Calculated properties

rev-vdW-DF2 predicts that the reaction Ti(N(CH3)2)2Cl2* → Ti(CH3NCH2)(N(CH3)2)Cl2* + H* on Si/Ti-terminated C54-TiSi2(131) (axes a < b < c) (remark: this method missed its lab check; the barrier may be too low, as DFT didn't follow the whole path; it probably has a faster way to split) has an activation barrier from the adsorbed reactant of 0.97 eV and an energy of the transition state relative to the gas-phase reactant of -2.33 eV. RPBE//rev-vdW-DF2 gives the reaction Ir(C2H4)2(acac)* → Ir(CH3C(O)CC(CH3)O)(C2H4)2* + H* on Ir(211) precovered with 2.2 B per nm² (1.82 nm² cell, acac: acetylacetonate) (remark: it may split as it lands) an activation barrier from the adsorbed reactant of 0.81 eV. RPBE//rev-vdW-DF2 predicts that the reaction BH3* → BH2* + H* on Rh(111) precovered with 1.3 hfac per nm² (1.57 nm² cell, hfac: hexafluoroacetylacetonate) has an activation barrier from the adsorbed reactant of 0.07 eV and a reverse activation barrier from the separately adsorbed products of 0.17 eV. rev-vdW-DF2 gives the reaction HfCp(NH)* → Hf(Cp)* + NH* on Hf/N-terminated HfN(100) (remark: this method missed its lab check) an activation barrier from the adsorbed reactant of 2.40 eV.